formula; system; theory; remark; mean H-N ICOHP for added H bonded to 1 N [eV]; mean ICOBI per H–N bond, added H with 1 N neighbors
GaN(0001) surface precovered with 3/4 ML OH and 1/4 ML H2O atop Ga, with 3.8 HF per nm² then adsorbed; in-plane supercell area: 1.05 nm2; r2SCAN+rVV10; "a rebuilt layer, which a real surface needn't reach; from a provisional projection; the polar slab has an unscreened field; the starting surface has a lower form"; -9.27; 0.85